DFT results

According to DFT-PBEsol, GaAl4As5 (space group I-4) has a hole effective mass mh* harmonically averaged over directions of 0.203 m_0, a G_VRH of 39.67 GPa, a polycrystalline Young's modulus (Hill) of 100.6 GPa, a polycrystalline Poisson's ratio ν (Hill average) of 0.267 and a Vickers hardness (empirical model) of 5.991 GPa.